First-principles data

amorphous InGaZnO4 of low density (5.24 g/cm³), O atom (of a hydroxyl; neighbours In at 2.12 Å (which has 6 O), In at 2.22 Å (5 O); H at 0.974 Å; 0.97 Å from the defect) at interstitial H (charge -1; as a hydroxyl; nearest metals In at 2.4 Å, In at 2.5 Å, Zn at 2.6 Å, Zn at 2.8 Å and Ga at 3.1 Å) by r²SCAN (remark: such values missed their lab check; a learned potential made the glass; metals trap two of the electrons, and in HSE06 such forms are almost never as stable as charge +1; includes a lasting rearrangement of the glass; the sign means little, as η is near 1) → NQCC C_Q for ¹⁷O 5.87 MHz, η (EFG) 0.76